First-principles data

With r²SCAN+rVV10, we obtain for Pt(111) on Hf-ended SrHfO3(101) (orthorhombic perovskite structure) (remark: this method failed a lab check: a work of adhesion's change between two substrates) a work of separation W_sep of 1.47 J/m^2, a W_adh (upper limit 2 × metal surface energy) of 1.47 J/m^2 and a contact angle of 108 deg. Calculations on the Cu (110)/Bi2Te3 monolayer junction with r²SCAN+rVV10 yield an unrelaxed work of separation W_sep of 1.20 J/m^2, an interlayer spacing at the contact of 2.13 Å, a work function Φ of the contact of 4.49 eV and a vacuum level with the sheet relative to that without it of -0.143 eV. With r²SCAN+rVV10 with HSE06 band edges, we obtain for F-43m InP(110) on R-3m BaTiF6(01-12) an E_v(InP) - E_v(BaTiF6) of 5.31 eV and an E_c(InP) - E_c(BaTiF6) of 0.0507 eV. Calculations on hexagonal MoSe2 (0001) covered by tetragonal SrHCl (001), lattice match 2 with r²SCAN+rVV10 yield a work of separation W_sep of 0.237 J/m^2, a shortest interatomic distance across the interface of 3.49 Å and an interfacial dipole of -0.0715 eV. Calculations on P63/mmc LiO(0001) on I-42d AgAlSe2(103) with r²SCAN+rVV10 yield a work of separation W_sep of 0.581 J/m^2, a shortest interatomic distance across the interface of 2.14 Å and an interfacial dipole of -2.63 eV. Calculations on P63/mmc Ru(0001) on R3m InGaZnO4(11-20) with r²SCAN+rVV10 with HSE06 band edges (remark: this method failed a lab check: a barrier's change between two metals on one substrate) yield an n-SBH of 0.162 eV and a p-SBH of 2.82 eV. With r²SCAN+rVV10 with HSE06 band edges, we obtain for monolayer CH stacked on monolayer PtSe2 an E_c(CH) - E_c(PtSe2) of 3.00 eV. Calculations on the anti-ThCr2Si2-type Gd2BiO2 (001)/cubic AlSb (100) contact with r²SCAN+rVV10 with HSE06 band edges (remark: this method failed a lab check: a barrier's change between two metals on one substrate; 4f levels left out) yield an n-SBH of 0.444 eV and a p-SBH of 1.11 eV. With r²SCAN+rVV10, we obtain for tetragonal CuAl2 (211) covered by tetragonal Nb5Si3 (110) a work of separation W_sep of 3.67 J/m^2, a shortest interatomic distance across the interface of 2.38 Å and a ΔΦ (Nb5Si3 relative to CuAl2) of -0.186 eV. Calculations on bct In (001) covered by cubic ErSb (100) with r²SCAN+rVV10 yield a work of separation W_sep of 0.802 J/m^2, a shortest interatomic distance across the interface of 2.98 Å and a ΔΦ (ErSb relative to In) of 0.118 eV. Calculations on the fcc Cu (110)/trigonal MgCl2 (0001) contact with r²SCAN+rVV10 with HSE06 band edges (remark: this method failed a lab check: a barrier's change between two metals on one substrate) yield an n-SBH of 1.69 eV and a p-SBH of 5.32 eV. With r²SCAN+rVV10, we obtain for orthorhombic LaInO3 (110) covered by orthorhombic Ag3Sn (100) (remark: this method failed a lab check: work of separation) a work of separation W_sep of 0.838 J/m^2. With r²SCAN+rVV10 with HSE06 band edges, we obtain for a tetragonal Ba3TiS5 (001)/cubic InP (100) heterostructure an E_v(Ba3TiS5) - E_v(InP) of 0.461 eV and an E_c(Ba3TiS5) - E_c(InP) of 1.28 eV. With r²SCAN+rVV10 with HSE06 band edges, we obtain for a trigonal Er2O2Se (01-11)/tetragonal CsAgO (110) heterostructure (remark: 4f levels left out) an E_v(Er2O2Se) - E_v(CsAgO) of 1.43 eV and an E_c(Er2O2Se) - E_c(CsAgO) of 1.67 eV. Calculations on Fm-3m SnTe(100) on Fm-3m PbSe(100) with r²SCAN+rVV10 with HSE06 band edges yield an E_v(SnTe) - E_v(PbSe) of 0.744 eV and an E_c(SnTe) - E_c(PbSe) of 0.687 eV. Calculations on Fm-3m Cu(111) on P-3m1 CaCd2Sb2(0001) with r²SCAN+rVV10 yield a shortest interatomic distance across the interface of 2.57 Å and an interfacial dipole of 1.10 eV.